Simulation summary

formula	space group	system	functional	result
Pb5Sn5Se9S	Cm, #8	-	vdW-DF3-opt2	energy above competing phases 27 meV/atom
Ni2Al5Se2	R-3m, #166	-	DFT-r2SCAN	density 4.08 g/cm³; energy above competing phases 164 meV/atom; cohesive energy 4.16 eV/atom; states at Fermi level 0.27 per eV per atom
(001)-oriented Er2RhSi3 surface	Fddd, #70	-	DFT-r2SCAN	surface energy 1.75 J/m²
LiRhSiO4	Pnma	(101) surface	DFT-r2SCAN	surface energy 1.44 J/m²